Calculated properties

At the TM level, Mn7Pb (Fm-3m) (keeping the Mn7Ge lattice) shows a total magnetic moment per atom of 2.95 μB/atom.
According to DD-RSH-CAM, Li2CdSTe (P3m1) has a calculated E_gap of 2.66 eV.
According to DFT (PBEsol), IrPt2PdSi4 (Pm) (-0.8% axial strain in the [001] direction) has a mean atomic volume of 14.6 Å³ per atom.
At the DFT (r2SCAN) level, La2Rh2PdGa3 (Amm2) shows a calculated E_gap of 0.00 eV.